pristine Cu(111), reaction Ru(tmm)(CO)3 → Ru(tmm)(CO)2* + CO* (Ru(tmm)(CO)3 = tricarbonyl(trimethylenemethane)ruthenium) at a full inhibitor layer of octylphosphonic acid (bound by OctPO3H2 → PC8H18O3* + ½ H2; 5.4 per nm²), less one molecule per cell,, slab cell with a surface area of 1.48 nm² by optB88-vdW//r2SCAN+rVV10 (remark: not checked against measurements; a structure isn't fully relaxed; a surface atom is drawn up, over an unknown barrier; from a constrained structure, not a true saddle; the inhibitors move aside, over an unknown barrier; the reference layer relaxed to a lower form) => E_TS relative to the separated reactants 3.23 eV, activation barrier relative to the adsorbed state 3.75 eV, ΔE_TS, inhibited minus uninhibited surface, each at its best site 3.27 eV